First-principles data

r2SCAN on r2SCAN+rVV10 geometries run on clean Mo(110) surface, surface Mo atom (bonded to 10 Mo, and to 2 C of the adsorbate; 0.1 Å above the adsorbate-free surface's top heavy atom; one of 2 alike) beside intact adsorbed hexafluoroacetylacetone (enol), θ = 0.89 nm⁻² finished: Bader charge of Mo (ground state) = 0.26 e, Bader charge of Mo (with the core hole, counting its charge) = -0.21 e, range of the initial-state Mo 3d5/2 shifts over the like atoms (highest less lowest) = 0.06 eV